First-principles data

Sr3Zn2Sn2 (space group Immm) | PET-OMat-S (machine-learned potential) | bulk modulus 33 GPa